First-principles data

Within r²SCAN+rVV10, the etch step (*O)2SiF2 + PF5(g) → (*O)SiF3 + *OPF4 (PF5 breaking the Si-O back bond) on OH-terminated α-quartz SiO2(0001) (geminal silanols, 9.7 OH/nm²) (supercell cross-section 1.44 nm²) (remark: this method missed its lab check on barriers) is found to have an intrinsic activation barrier (referenced to the adsorbed reactants) of 2.86 eV, a saddle-point energy relative to the separated-reactant asymptote of 2.40 eV, a reverse barrier of 0.51 eV and an overall reaction barrier, taken as the greatest climb from any state to one after it of 2.86 eV.